First-principles data

HSE06 ΔSCF on r2SCAN geometries predicts that an O atom (neighbours Ga at 1.84 Å (which has 4 O), Zn at 1.91 Å (4 O), In at 2.16 Å (5 O); 3.35 Å from the defect) at interstitial H (charge -1; as H on metal; nearest metals In at 1.8 Å, Zn at 2.3 Å, In at 2.8 Å, Zn at 3.0 Å and Zn at 3.1 Å) in a-In–Ga–Zn–O with cation ratio In:Ga:Zn = 4:2:3 (remark: not checked against measurements; a learned potential made the glass; usually not the lowest form at this charge; without the cell's charged background, about 0.2 eV higher per unit of positive charge) has an O 1s core-level binding energy shift relative to the O average in the defect-free film of 0.60 eV. DFT-HSE06 predicts that oxygen vacancy in amorphous indium–gallium–zinc oxide (In:Ga:Zn atomic ratio 5:1:6) (simulation cell of 162 atoms, sample ID 3) (remark: a learned potential made the glass; not checked against measurements; the highest saddle's energy is only estimated; corrected for the glass's own relaxation) has a long-range diffusion barrier relative to the most stable site, q = +2 of 1.43 eV. LAK on r2SCAN geometries gives an O atom (bonded to 4 In; 3.35 Å from the defect) at interstitial H (charge -1; as H on metal; nearest metals Zn at 1.8 Å, In at 1.8 Å, In at 2.6 Å, In at 3.2 Å and Ga at 3.3 Å) in amorphous InGaZnO4 (a-InGaZnO4) (remark: such values missed their lab check; a learned potential made the glass; usually not the lowest form at this charge; includes a lasting rearrangement of the glass; the sign means little, as η is near 1) an electric quadrupole coupling constant C_Q of the O-17 nucleus of 1.43 MHz. harmonic transition-state theory on rev-vdW-DF2 predicts that the reaction SiN(CH3)2* → N(CH3)2* + Si* on Si-terminated tetragonal MoSi2(112) (remark: this method missed its lab check on barriers; no saddle, as the path falls straight to the products) has a log10 kb (s⁻¹ per site, unit coverages) at 300 °C of 7.8. r2SCAN+rVV10 gives wurtzite-structure ZnO with 50% of its cation sites occupied by Mg ((0001) layer biaxially strained by +3%, one Zn24Mg24O48 quasirandom cell, no configurational averaging) (remark: not checked against measurements) an electromechanical coupling coefficient k_t² of 50.3 %. CCSD(T)//ωB97X-D3(BJ) gives the OH⁺ + Co + 2e⁻ fragmentation channel of gas-phase Co(OH) under electron ionization (remark: not checked against measurements) a thermochemical reaction threshold ΔE(0 K) of 16.69 eV. RPBE//rev-vdW-DF2 predicts that surface decomposition of CH3CH2CH2C* to CH3CH2CHC* + H* on the Si termination of tetragonal-phase WSi2(112) has a forward activation barrier from the adsorbed reactant of 1.13 eV. rev-vdW-DF2 predicts that CH3NCHCH(ads) on CoSi(100) with Co/Si termination (remark: this method missed its lab check) has a formation energy E_f with respect to gaseous CH4, NH3 and H2 of 2.77 eV.